{"compound": "Mn4CrSe5", "space_group": "C2221", "method": "r²SCAN", "largest atomic moment [μB]": 4.37, "magnetisation [T]": 0.00, "lead of parallel spins over the best other order [meV per magnetic atom]": -122}
{"compound": "OsHfLiSb", "space_group": "#216", "method": "r²SCAN", "density [g/cm³]": 12.53, "energy above competing phases [meV/atom]": 121, "cohesive energy [eV/atom]": 5.17}
{"compound": "MnAg11O2", "space_group": "P-3m1", "method": "r²SCAN", "density [g/cm³]": 9.55, "energy above competing phases [meV/atom]": 23, "cohesive energy [eV/atom]": 3.30, "states at Fermi level [per eV per atom]": 0.30}
{"compound": "TlPd2Se3", "space_group": "P-3m1", "method": "GGA-PBE", "density [g/cm³]": 7.34, "energy above competing phases [meV/atom]": -58, "cohesive energy [eV/atom]": 3.28}